| Crystal | Space group | Method | Absorption threshold for vertical transitions at α = 1 μm⁻¹ [eV] | Calculated onset energy in excess of the band gap E$_g$ [eV] | Absorption threshold for vertical transitions at α = 10 μm⁻¹ [eV] | Direct-transition absorption coefficient α(589 nm) [per μm] | Ideal solar cell efficiency for a 0.5 μm thick absorber with direct absorption only [%] |
|---|---|---|---|---|---|---|---|
| SrGeV$_2$O$_8$ | P$\bar{3}$ | r2SCAN shifted to the HSE06 gap | 4.94 | 0.13 | 5.17 | 0.00 | 0.0 |